optB88-vdW//rev-vdW-DF2 run on atomic H adsorbed on Mo/Si-terminated tetragonal MoSi2(110) (remark: the same calculation in rev-vdW-DF2 missed its lab check) finished: formation energy (against H2(g)) = -0.22 eV
HISS run on F_i defect in amorphous Ga-Zn oxide, cation ratio Ga:Zn = 1:1, site occupied as fluoride at defect charge -1, F bound 1.89 Å from Ga and 2.07 Å from Zn, electron chemical potential at the CBM, ½F2 reference state (remark: a learned potential made the glass; not checked against measurements; one site in one model) finished: formation energy (charge -1) = -4.01 eV
rev-vdW-DF2 run on MoOCp adsorbed on Mo(321) (remark: this method missed its lab check) finished: formation energy (against Mo(s), CH4(g), H2O(g) and H2(g)) = 1.99 eV
DD-PBE0 run on self-trapped holes (a peroxide at charge +2) in amorphous In-Ga oxide (In:Ga = 2:1), mean over sites at the top of the valence band, Fermi level at the conduction band minimum, against the perfect film (remark: a learned potential made the glass; not checked against measurements, and a related check on crystals missed) finished: formation energy (charge +2) = 3.25 eV